Calculations on the (010) surface of AuGa in Pnma (7.5 Å film) with DFT (PBE) yield a WF of 4.25 eV. Calculations on a neutral Na-on-Cr antisite defect (NaCr) in sodium chromium nitride NaCrN2 in I-42d, no. 122 (simulation box of 32 atoms) with r2SCAN meta-GGA yield a density of states within about 0.4 eV of the Fermi energy of 0.150 states/eV per atom, a spin polarization near the Fermi level of 70.11 %, a total spin magnetic moment of the cell of 3.011 μ_B and a largest local magnetic moment (spin contribution) of 1.261 μ_B. Calculations on ordered Mg0.75Zn0.25Se in P-43m, no. 215 with rev-vdW-DF2 yield an electron band mass of 0.15 m_e. With PBE+D3, we obtain for the intermetallic Hg2In(100) surface in I4/mmm, no. 139 (3.7 Å thick) a surface energy σ of 0.54 J m-2. Calculations on the intermetallic Cu2MnSn(001) surface in Cmcm, no. 63 (6.5 Å thick) with r2SCAN meta-GGA (remark: doubtful) yield a spin polarization near the Fermi level of -2.99 %. With DFT (PBEsol), we obtain for orthorhombic barium titanium oxide a calculated largest Eg near the Fermi energy of 2.082 eV and a calculated energy of the lowest unoccupied state relative to the highest occupied state of 2.082 eV. When BaTiO3 (perovskite) is measured, the band gap is 3.2 eV (approximate, undoped). With DFT (PBEsol), we obtain for a neutral In-on-Sc antisite defect (InSc) (site 2 of 2) in ordered Sc0.8In0.2N in R-3m, no. 166 (30 atoms per supercell, pure elements as reference) a defect formation energy of 4.72 eV. With r2SCAN meta-GGA, we obtain for a neutral Ru-on-Ta antisite in TaRuCo2 in P4/mmm (32-atom cell, from the pure elements) a defect formation energy of 1.86 eV. With optB88-vdW, we obtain for rucklidgeite (PbBi2Te4) an electron band mass of 0.12 m_e. With DFT (PBE), we obtain for a (100)-oriented surface of titanium vanadium cobalt silicide TiVCo2Si2 in Pmn21, no. 31 (7.2 Å thick) a calculated electronic band gap of 0.00 eV. With DFT (PBE), we obtain for CeNi2SiGe in I4mm, no. 107 (remark: doubtful) a density of states within about 0.2 eV of the Fermi energy of 1.365 states/eV per atom. Calculations on a neutral Ca-site vacancy (VCa) in B1 calcium selenide (Se-rich environment, 32 atoms per supercell) with DFT (PBEsol) yield a defect formation energy of 2.59 eV.